With PBEsol, we obtain for a substitutional tin impurity at the hafnium site (SnHf) in hafnium(IV) silicate (HfSiO4) [No. 141] (1 out of 6) a substitution energy of 6.69 eV. Calculations on a substitutional scandium impurity at the titanium site (ScTi) in L12 TiPt3 (1 out of 8) with r2SCAN-L (remark: doubtful: it includes the strain energy of another functional's geometry) yield a substitution energy of -1.25 eV. With r2SCAN+rVV10, we obtain for a substitutional germanium impurity at the aluminum site (GeAl) in CoAl2S4 [No. 141] (1 out of 8) (remark: not the ground state) a substitution energy of 2.75 eV. Calculations on a substitutional antimony impurity at the iridium site (SbIr) in Ti3IrO [No. 140] (1 out of 8) with BLYP (remark: doubtful: it includes the strain energy of another functional's geometry) yield a substitution energy of 1.99 eV. Calculations on a substitutional tungsten impurity at the strontium site (WSr) (5-fold site) in Sr5O4 [No. 87] (1 out of 20) with AM05 (remark: doubtful: it includes the strain energy of another functional's geometry) yield a substitution energy of 6.05 eV. With r²SCAN, we obtain for a substitutional antimony impurity at the silicon site (SbSi) in MgCu2SiS4 [No. 121] (1 out of 4) a substitution energy of 2.71 eV. Calculations on a substitutional lead impurity at the magnesium site (PbMg) in CaIrO3-type magnesium metagermanate (1 out of 6) with r²SCAN (remark: doubtful: it includes the strain energy of another functional's geometry) yield a substitution energy of 5.86 eV. Calculations on a substitutional tin impurity at the silver site (SnAg) in chalcopyrite silver aluminum ditelluride (1 out of 8) with PBEsol yield a substitution energy of 1.95 eV.